First-principles data

Crystal & Symmetry & Functional & Remark & BrCl–BrI mixing energy (Cmcm endmembers as reference) [meV/atom] \\
\hline
Br2ICl & C2/m & HSE06+D3(BJ) & doubtful: it includes the strain energy of another functional's geometry & -19.07 \\